{"formula": "Al4NPAs2", "sg": "Pmm2", "xc": "r2SCAN meta-GGA", "crystallographic density Dx [g cm⁻³]": 3.404, "mean distance to the closest neighbouring atom [angstrom]": 2.167, "unit cell dimension a [angstrom]": 3.741, "unit cell dimension b [angstrom]": 7.578, "c lattice constant [angstrom]": 5.210, "average distance from Al to the nearest atom [angstrom]": 2.076}
{"formula": "La2SnO", "sg": "P4/nmm", "case": "(001) surface, 9.2 Å film", "xc": "DFT (PBEsol)", "computed energy band gap [eV]": 0.0}